First-principles data

Crystal & Space group & Theory & Remark & Energy of mixing ΔE$_{mix}$ (reference states: SrCaZnAs$_{2}$ and SrCaZnBi$_{2}$, both in space group Cmc21) [meV atom⁻¹] \\
\hline
SrCaZnBiAs & Cmc21 & HSE06 & doubtful: it includes the strain energy of another functional's geometry & 5.073 \\